When LiRhTiO₄ (space group Imma) is calculated with r2SCAN, the mean atomic volume is 10.6 Å³/atom.

We ran r2SCAN on alpha-RhBi₂ and found that its bulk modulus K is 92 GPa.

When MnVF₈ (space group P2₁) is calculated with r²SCAN+U+rVV10 (remark: the magnetic order is undecided), the maximum local magnetic moment is 3.15 μB, the μ_0M is 0.00 T and the energy advantage of parallel spin alignment over the best alternative arrangement is 0.0 meV per magnetic atom.

We ran r2SCAN on Mg₄N₂S (space group P2/m) and found that its mean atomic volume is 15.4 Å³/atom.

We ran r2SCAN on ScTi₃S₆ (space group Cmc2₁) and found that its mass density is 3.32 g/cm³, its energy above the convex hull of competing phases is 18 meV/atom and its cohesive energy (E_coh) is 5.34 eV atom⁻¹.

When MgFe(SO4)2 (space group C2/m) (element: Fe) is calculated with PBEsol+U+V, the mean linear-response U is 7.76 eV, the average metal–ligand intersite Hubbard V from linear response is 1.12 eV and the d-orbital contribution to the valence band maximum from PBEsol+U+V is 4 %.

When Mg₂PtSi (space group P6₃/mmc) is calculated with r2SCAN, the mass density is 6.72 g/cm³, the cohesive energy (E_coh) is 4.11 eV atom⁻¹ and the density of states at the Fermi energy is 0.214 per eV per atom.

When ScZr₇Co₁₆In₈ (space group R3m) is calculated with r2SCAN (remark: the magnetic order is undecided), the maximum local magnetic moment is 2.07 μB, the μ_0M is 0.00 T, the magnitude of the spin polarisation P at the Fermi energy is 0.0 % and the energy advantage of parallel spin alignment over the best alternative arrangement is -32 meV per magnetic atom.

We ran r2SCAN on TmLuS₃ (space group R3) and found that its E_f is -2.35 eV atom⁻¹.

We ran r²SCAN+rVV10, harmonic on LiTlMgTe2 (space group I-4m2) (element: Tl) and found that its lowest zone-centre optical mode frequency calculated with r2SCAN (negative if imaginary) is 14 1/cm, its largest vibrational wavenumber at the Brillouin-zone centre (r2SCAN, LO shift omitted) is 333 1/cm, its lowest wavenumber of the cell-doubling phonons calculated with r2SCAN (negative if imaginary) is 8 1/cm, its largest-magnitude imaginary frequency in the r2SCAN phonon spectrum (shown as negative, 0 if none) is 0 1/cm, its phonon cutoff frequency from r2SCAN is 372 1/cm and its average phonon frequency (r2SCAN) is 146 1/cm.

When KEuO₂ (space group R3̄m) is calculated with r2SCAN, the calculated E_g is 0.26 eV.

We ran PBE on BaSbO₂(OH)₃ (space group P1̄) and found that its mass density is 4.43 g/cm³, its energy above the convex hull of competing phases is 25 meV/atom and its cohesive energy (E_coh) is 4.28 eV atom⁻¹.